{"compound": "Bi2Ba2O5", "space_group": "No. 14", "method": "strained cells' stresses (r²SCAN)", "longitudinal modulus M passed to AMSET [GPa]": 82}
{"compound": "Cd4OS3", "space_group": "No. 215", "method": "full matrix elements in PBEsol, on HSE06's bands", "μ_e from full e–ph matrix elements [cm²/Vs]": 660, "hole mobility μ_h (full matrix elements) [cm²/Vs]": 24}
{"compound": "Ag2CuFeO4", "space_group": "P2/m", "method": "r²SCAN+U", "ω_max(Γ) without LO-TO splitting [cm^-1]": 613, "fraction of the total IR intensity in the strongest line [%]": 38, "integrated intensity of the strongest infrared band [km/mol per formula unit]": 1629, "volume-normalised total infrared band strength [km/mol per Å³]": 44.60, "wavenumber of the most intense infrared absorption band [cm^-1]": 387}
{"compound": "Zr5C4O", "space_group": "No. 166", "method": "isotropic Eliashberg theory in r²SCAN", "superconducting T_c within the isotropic approximation to Eliashberg theory [K]": 20.3}
{"compound": "AuZn2F5", "space_group": "No. 15", "method": "r²SCAN0", "ΔE_f [eV atom⁻¹]": -2.13}
{"compound": "Al2Co3B2", "space_group": "No. 65", "method": "r2SCAN", "ΔE_f [eV atom⁻¹]": -0.34}
{"compound": "CaScO(BO3)", "space_group": "Pnma", "system": "(210) surface", "method": "r2SCAN", "ionization energy [eV]": 5.95}
{"compound": "Ga2ZnGeN4", "space_group": "No. 31", "method": "r2SCAN", "electronic part of the relative permittivity at the r²SCAN level": 5.46}
{"compound": "Ge3Te4(0001) slab", "space_group": "No. 166", "method": "r²SCAN+rVV10", "surface energy γ [J m-2]": 0.19}
{"compound": "Sn2Al2SrLi2(11-26) slab", "space_group": "No. 166", "method": "r2SCAN", "electron work function [eV]": 3.93}
{"compound": "Pd2Sc7Te2", "space_group": "No. 44", "method": "r2SCAN", "remark": "the magnetic order is undecided", "total magnetic moment per atom [μB/atom]": 0.06}
{"compound": "Bi2ErO4I", "space_group": "No. 123", "method": "r²SCAN+rVV10", "remark": "4f moments left out", "total magnetic moment per atom [μB/atom]": 0.00}